DFT results

Calculations on Zr₁₅N₁₆ in P1̄, No. 2 with r2SCAN yield a shear modulus of elasticity of 156 GPa, an E-modulus of 387 GPa, a Poisson ratio (ν) of 0.24, a ρ_calc of 6.91 g/cm3, a K of 247 GPa and a universal anisotropy index A^U of 0.18.
With r²SCAN+rVV10, we obtain for CsSbH2Cl8 in P-1 a shear modulus of elasticity of 6.7 GPa, an E-modulus of 16.7 GPa, a Poisson ratio (ν) of 0.26, a ρ_calc of 2.93 g/cm3, a K of 11.3 GPa and a universal anisotropy index A^U of 1.2.